DFT results

At the HSE06 level, ilmenite CdSnO3 in R-3 shows a V/N of 13.1 A^3/atom. At the HSEsol level, Ba2Pt2Zn in R-3m shows a V/N of 33.4 A^3/atom. At the r2SCAN level, Au4CsI2Rb5 in C2, #5 shows a V/N of 46.2 A^3/atom. At the SCAN+rVV10 level, ClH2HgN in Pmma, #51 (-0.5% axial strain in the [010] direction) shows a V/N of 14.9 A^3/atom.